Computed values

| crystal | functional | remark | log10 of the rate constant of the forward reaction in s⁻¹ at 200 °C | log10 of the rate constant of the forward reaction in s⁻¹ at 300 °C | log10 of the rate constant of the forward reaction in s⁻¹ at 400 °C |
|---|---|---|---|---|---|
| elementary step AlHBr* + * → AlBr* + H* on Mo(110) | harmonic transition-state theory on RPBE//rev-vdW-DF2 | a bond is so stretched that an adsorbate may be little more than its pieces | 13.0 | 13.1 | 13.1 |